First-principles data

We ran r²SCAN+rVV10 on orthorhombic Cs₃PtRbTe(011) surface (Pmn2₁, no. 31) and found that its surface energy γ is 0.34 J/m2.

When tetragonal AuIn₈Rb₃ (I4̄m2, no. 119) is calculated with r²SCAN+rVV10, the cell volume per atom is 32.4 Å³ per atom.

When cubic AgInMg (F4̄3m, no. 216) is calculated with r²SCAN, the calculated VBM–CBM gap is 0.00 eV.

When hexagonal Ga₂KMo₆N₉ (P6̄, no. 174) is calculated with r²SCAN, the net magnetic moment μ is 0.00 Bohr magnetons per atom.

When tetragonal Hf₂Si₂Zr(100) surface (P4/mbm, no. 127) is calculated with r²SCAN, the surface energy γ is 2.27 J/m2.

When monoclinic ClHMgSe₄Zn₃ (P2₁/m, no. 11) is calculated with HSE06+D3, the cell volume per atom is 21.8 Å³ per atom.

When hexagonal Sb₂Te(011̄3) surface is calculated with r²SCAN+D4, the WF is 4.32 eV.

When orthorhombic Hf₃N₂Ta (Cmcm, no. 63) is calculated with r²SCAN, the density ρ is 13.91 g/cm3, the energy above the lowest-energy combination of other phases is 102 meV atom⁻¹, the cohesive energy of the solid is 7.34 eV per atom and the DOS at the Fermi level is 0.34 per eV per atom.

We ran r²SCAN on triclinic Ag₂₄FO₃₁Sb₇Tc (P1, no. 1) and found that its density ρ is 7.55 g/cm3, its energy above the lowest-energy combination of other phases is 41 meV atom⁻¹ and its cohesive energy of the solid is 3.63 eV per atom.

When InSn2Te2I (Cmcm) is calculated with r²SCAN+rVV10, the calculated VBM–CBM gap is 0.00 eV.

We ran r²SCAN+rVV10 on CsNaLiSb (R-3m) and found that its density ρ is 3.44 g/cm3, its energy above the lowest-energy combination of other phases is 50 meV atom⁻¹ and its cohesive energy of the solid is 2.17 eV per atom.

When monoclinic Hf₃Lu₈Se₁₈ (Cm, no. 8) is calculated with r²SCAN+D4, the calculated VBM–CBM gap is 0.70 eV.

When orthorhombic GaN₃Zr₃ (Pbcm, no. 57) is calculated with r²SCAN, the calculated VBM–CBM gap is 0.00 eV.

When Tl2TiO5 (Pnma) is calculated with r²SCAN+rVV10, the density ρ is 8.40 g/cm3, the energy above the lowest-energy combination of other phases is 76 meV atom⁻¹ and the cohesive energy of the solid is 4.72 eV per atom.

When triclinic Hf₃O₈Yb₂ (P1̄, no. 2) is calculated with HSE, the calculated VBM–CBM gap is 1.37 eV.

We ran r²SCAN on tetragonal SnTa₂W (P4/nmm, no. 129) and found that its formation energy is 0.06 eV per atom.

When Sc2WO6 (P2/c) is calculated with r²SCAN+U, the formation energy is -3.20 eV per atom.

When indium-site magnesium (MgIn) in orthorhombic indium oxybromide (Pmmn, no. 59) is calculated with the study of a defect (r²SCAN+rVV10, against HSE06's band edges, with one trapped carrier's self-interaction removed), the energy of formation of the defect with the Fermi energy at the gap centre, in the growth limit that favours it is 1.57 eV.

When rhombohedral LaN₃OY₃ (R3m, no. 160) is calculated with r²SCAN+rVV10, the cell volume per atom is 15.2 Å³ per atom.

When monoclinic Cu₂Rb₂S₄Th(201̄) surface (C2/m, no. 12) is calculated with r²SCAN, the surface energy γ is 0.31 J/m2.

When orthorhombic Cu₈NiSn₃(310) surface (Cmcm, no. 63) (slab: large) is calculated with RPBE, the E_ads(H) from RPBE is -0.28 eV, the E_ads(S) from RPBE is -1.01 eV and the RPBE adsorption energy of H relative to that of S is 0.73 eV.

We ran r²SCAN on monoclinic Al₃Co₂GaMn₂ (C2/m, no. 12) and found that its K_0 is 128 GPa.

We ran r²SCAN on the (010) surface of ScBO3 (C2/c) and found that its ionization potential is 7.07 eV.

We ran r²SCAN+rVV10, without spin-orbit coupling, averaged at 300 K, over all directions on trigonal AuCs₃I₂ (P3̄m1, no. 164) and found that its direction-averaged hole mass is 2.99 m_0.